{"compound": "rutile (TiO₂)", "system": "Fe incorporated on the Ti sublattice (Fe_Ti), charge 0, spin 2, about D2h symmetry, nucleus: Ti with 6 O at 1.93 to 1.99 Å, 2.9 Å from the atom with the most spin, mean of 2 alike", "method": "HSE", "remark": "hardly checked against measurements for such a metal", "⁴⁷Ti Fermi contact term a_iso [MHz]": -1.92, "anisotropic HFCC b(⁴⁷Ti) in A∥ = A_iso + 2b [MHz]": -0.31}